When KAlSiO4 (space group I-4) is calculated with PBEsol (remark: without LO-TO splitting), the top optical phonon is 1003 cm⁻¹.